Simulation summary

## orthorhombic La2Cu2O5 [Pbam], +0.8% equibiaxial strain in (100)
r2SCAN+SOC results
near-Fermi-level density of states (DOS, window half-width ≈ 0.4 eV): 0.237 states/eV per atom

## triclinic ordered HfPtZn0.75Cd0.25 [P-1], +1.2% equibiaxial strain in (010)
PBEsol results
near-Fermi-level density of states (DOS, window half-width ≈ 0.4 eV): 0.436 states/eV per atom
energy difference ΔE with respect to the unstrained lattice: 4.223 meV per atom
average in-plane normal stress (+ tensile, − compressive): 3.303 GPa

## 4Hb-TaSe2 [P63/mmc], -0.8% uniaxial strain along [11-20]
MS0 results
near-Fermi-level density of states (DOS, window half-width ≈ 0.4 eV): 0.529 states/eV per atom

## tetragonal La3Cr2N6 [I4/mmm], spin-unpolarized
PBEsol results
near-Fermi-level density of states (DOS, window half-width ≈ 0.4 eV): 0.626 states/eV per atom
ΔE vs. ferromagnetic start: -1.08 meV per Cr atom

## Sc2Pd11AuIn2 [I4/mmm]
PBEsol results
near-Fermi-level density of states (DOS, window half-width ≈ 0.4 eV): 0.626 states/eV per atom

## monoclinic Pt3Ni5Ge3Si5 [Cm], under 9 GPa
LDA results
near-Fermi-level density of states (DOS, window half-width ≈ 0.4 eV): 0.301 states/eV per atom

## monoclinic CeY3Rh4P4 [C2], (001) biaxial strain, ε_∥ = +2%, ε_⊥ = 0
r2SCAN results
remark: doubtful: the average over energy may be far from the value at the Fermi level itself, and can even change the other way
near-Fermi-level density of states (DOS, window half-width ≈ 0.4 eV): 0.931 states/eV per atom

## orthorhombic NbMoWReSe8 [Pmm2], -0.75% equibiaxial strain in (010)
r2SCAN+D3(BJ) results
near-Fermi-level density of states (DOS, window half-width ≈ 0.4 eV): 0.408 states/eV per atom
energy difference ΔE with respect to the unstrained lattice: 1.566 meV per atom
average in-plane normal stress (+ tensile, − compressive): -1.556 GPa

## tetragonal Rh3Ni3Ag2Al8 [P4/mmm]
BEEF-vdW results
near-Fermi-level density of states (DOS, window half-width ≈ 0.4 eV): 0.422 states/eV per atom

## orthorhombic AgGaTe2 [Amm2]
HSE06 results
near-Fermi-level density of states (DOS, window half-width ≈ 0.4 eV): 0.153 states/eV per atom

## VTa5C6 [C2/m]
LDA results
near-Fermi-level density of states (DOS, window half-width ≈ 0.4 eV): 0.385 states/eV per atom

## orthorhombic LaFeSe3 [Pnma], ferromagnetic (010) planes stacked antiferromagnetically
PBEsol results
near-Fermi-level density of states (DOS, window half-width ≈ 0.4 eV): 0.821 states/eV per atom
maximum site-projected spin moment: 2.479 μ_B
total energy with respect to the ferromagnetically initialised solution: 14.55 meV per Fe atom

## monoclinic BaCa2Ag3O6 [C2/m], at the lattice parameters of BaSr2Ag3O6
r2SCAN results
near-Fermi-level density of states (DOS, window half-width ≈ 0.4 eV): 0.163 states/eV per atom

## hexagonal La [P63/m]
PBEsol results
near-Fermi-level density of states (DOS, window half-width ≈ 0.4 eV): 1.742 states/eV per atom

## trigonal Sc2BiSb [P3m1], P3m1 ordering, 25% unlike pairs
PBEsol results
near-Fermi-level density of states (DOS, window half-width ≈ 0.4 eV): 0.286 states/eV per atom

## orthorhombic TiMoGe [Pnma], under 7.5 GPa
LAK results
near-Fermi-level density of states (DOS, window half-width ≈ 0.4 eV): 0.452 states/eV per atom

## monoclinic Pt4CoRhCu8 [P2/m]
PBEsol results
near-Fermi-level density of states (DOS, window half-width ≈ 0.4 eV): 0.632 states/eV per atom
spin polarization near the Fermi level: -26.19 %
maximum site-projected spin moment: 1.630 μ_B

## Sc6TeSe4 [C2/m]
HISS results
near-Fermi-level density of states (DOS, window half-width ≈ 0.4 eV): 0.397 states/eV per atom

## trigonal NbMoTe4 [P-3m1]
LDA results
near-Fermi-level density of states (DOS, window half-width ≈ 0.4 eV): 0.459 states/eV per atom

## orthorhombic Fe5Co6In [Immm], +1.6% equibiaxial strain in (001)
BEEF-vdW results
near-Fermi-level density of states (DOS, window half-width ≈ 0.4 eV): 0.777 states/eV per atom
spin polarization near the Fermi level: -58.68 %
maximum site-projected spin moment: 2.805 μ_B

## monoclinic La4YZr3Bi2Sb2 [C2]
PBEsol results
near-Fermi-level density of states (DOS, window half-width ≈ 0.4 eV): 1.219 states/eV per atom

## rhombohedral PdPt3Se8 [R-3], +0.8% equibiaxial strain in (0001)
HSE06 results
near-Fermi-level density of states (DOS, window half-width ≈ 0.4 eV): 0.433 states/eV per atom
energy difference ΔE with respect to the unstrained lattice: 1.133 meV per atom
average in-plane normal stress (+ tensile, − compressive): 1.224 GPa

## Ca2LaIn9 [I4/mmm], I4/mmm order with 56% unlike pairs
r2SCAN results
near-Fermi-level density of states (DOS, window half-width ≈ 0.4 eV): 0.475 states/eV per atom
energy relative to the P4/mmm ordering: 3.076 meV per atom

## orthorhombic Ag3SnTe4 [Pmn21]
HSE06 results
near-Fermi-level density of states (DOS, window half-width ≈ 0.4 eV): 0.398 states/eV per atom

## PdCrSe4 [P2/m], no spin
rev-vdW-DF2 results
near-Fermi-level density of states (DOS, window half-width ≈ 0.4 eV): 0.878 states/eV per atom
ΔE vs. ferromagnetic start: 568.8 meV per Cr atom

## trigonal Cr3NbHf2N6 [P3m1]
r2SCAN results
near-Fermi-level density of states (DOS, window half-width ≈ 0.4 eV): 0.278 states/eV per atom
spin polarization near the Fermi level: -0.39 %
maximum site-projected spin moment: 2.790 μ_B

## orthorhombic ZrNbFe2P2 [Pmn21], +4.5% shear deformation between [001] and [010]
r2SCAN results
remark: doubtful: the average over energy may be far from the value at the Fermi level itself, and can even change the other way
near-Fermi-level density of states (DOS, window half-width ≈ 0.4 eV): 0.590 states/eV per atom

## orthorhombic SrAuIn [Pnma], (001) biaxial strain, ε_∥ = +2.25%, ε_⊥ = 0
WC results
near-Fermi-level density of states (DOS, window half-width ≈ 0.4 eV): 0.519 states/eV per atom

## tetragonal FeCo2Ni9 [P4/mmm], under 4 GPa
PBEsol results
near-Fermi-level density of states (DOS, window half-width ≈ 0.4 eV): 1.223 states/eV per atom
spin polarization near the Fermi level: -68.29 %
VRH shear modulus G: 118.6 GPa
Hill-averaged Young's modulus: 307.8 GPa
C11: 348.1 GPa
C12: 205.5 GPa

## rhombohedral Mo4ReS6Te4 [R3m], under 2 GPa
r2SCAN-L results
near-Fermi-level density of states (DOS, window half-width ≈ 0.4 eV): 0.290 states/eV per atom

## monoclinic Nb4Co3Ni3Cu2 [Pm], +0.8% equibiaxial strain in (001)
r2SCAN+SOC results
near-Fermi-level density of states (DOS, window half-width ≈ 0.4 eV): 1.200 states/eV per atom

## tetragonal Ni12AlP3 [P4/mmm], +1.6% equibiaxial strain in (100)
PBEsol results
near-Fermi-level density of states (DOS, window half-width ≈ 0.4 eV): 0.763 states/eV per atom
energy difference ΔE with respect to the unstrained lattice: 4.801 meV per atom
average in-plane normal stress (+ tensile, − compressive): 4.388 GPa